## amorphous In-Ga-Zn-O (In:Ga:Zn = 10:1:1), O atom (bonded to 3 In; 2.45 Å from the defect) at an O vacancy holding one H (charge -1; as H on metal; the missing O was bonded to 4 In; nearest metals In at 2.2 Å, In at 2.4 Å, In at 2.5 Å, In at 2.6 Å and In at 2.6 Å)
r2SCAN meta-GGA results
remark: not checked against measurements; a learned potential made the glass; it may ionize in a larger cell; metals trap two of the electrons, and in HSE06 such forms are almost never as stable as charge +1; without the cell's charged background, about 0.2 eV higher per unit of positive charge; with the core hole its sign may differ
initial-state O 1s core-level binding energy shift relative to the O average in the defect-free film: -0.46 eV
initial-state oxygen 1s core-electron binding energy minus that of the same atom without the defect: 0.16 eV

## amorphous In-Ga-Zn-O (In:Ga:Zn = 2:1:2), O atom (bonded to 3 In and 1 Zn; 3.10 Å from the defect) at an O vacancy holding one H (charge +1; as H on metal; the missing O was bonded to 3 In; nearest metals In at 2.1 Å, In at 2.1 Å, In at 2.6 Å, In at 3.3 Å and Zn at 3.5 Å)
r2SCAN meta-GGA results
remark: not checked against measurements; a learned potential made the glass; without the cell's charged background, about 0.2 eV higher per unit of positive charge; with the core hole its sign may differ
initial-state O 1s core-level binding energy shift relative to the O average in the defect-free film: 0.19 eV
initial-state oxygen 1s core-electron binding energy minus that of the same atom without the defect: 0.07 eV

## amorphous InGaZnO4 generated with a cooling rate of 3 K/ps, O atom (bonded to 1 In, 1 Ga and 1 Zn; 2.71 Å from the defect) at an O vacancy holding one H (charge -1; as H on metal; the missing O was bonded to 1 In and 2 Ga; nearest metals Ga at 1.6 Å, In at 1.6 Å, Ga at 2.2 Å, In at 3.1 Å and Ga at 3.6 Å)
r2SCAN meta-GGA results
remark: not checked against measurements; a learned potential made the glass; metals trap two of the electrons, and in HSE06 such forms are almost never as stable as charge +1; without the cell's charged background, about 0.2 eV higher per unit of positive charge; with the core hole its sign may differ
initial-state O 1s core-level binding energy shift relative to the O average in the defect-free film: -0.64 eV
initial-state oxygen 1s core-electron binding energy minus that of the same atom without the defect: -0.30 eV

## amorphous In-Ga-Zn-O (In:Ga:Zn = 5:1:6), O atom (bonded to 2 In and 2 Zn; 2.76 Å from the defect) at an O vacancy holding two H (charge +2; as one H on metal and a hydroxyl; the missing O was bonded to 1 In, 1 Ga and 1 Zn; nearest metals Zn at 1.7 Å, Ga at 2.0 Å, In at 2.8 Å, Zn at 3.3 Å and Zn at 3.3 Å)
r2SCAN meta-GGA results
remark: not checked against measurements; a learned potential made the glass; without the cell's charged background, about 0.2 eV higher per unit of positive charge; with the core hole its sign may differ
initial-state O 1s core-level binding energy shift relative to the O average in the defect-free film: 0.30 eV
initial-state oxygen 1s core-electron binding energy minus that of the same atom without the defect: 0.06 eV